Within r2SCAN+rVV10, C8H14CaN4O8S2 (space group #2) is found to have a mean electron effective mass of 5.60 electron masses.